First-principles data

Compound; Space group; Case; Method; Electron-phonon resistivity at 300 K [micro-ohm cm]
Ti4CdC2P; P-6m2; constrained to the Ti4InC2P lattice; GGA-PBEsol; 29
MoAgPt; I4mm; constrained to the MoRhPt lattice; r²SCAN; 14
SrAu5; F-43m; -; GGA-PBEsol; 25
HfAgPtZn; I-4m2; constrained to the HfRhPtZn lattice; GGA-PBEsol; 33
Hf2ZrTiN4; P-6m2; -; r²SCAN; 25
RuPdAl2; Fm-3m; -; GGA-PBEsol; 7
AgPtNiZn; I-4m2; -; GGA-PBEsol; 6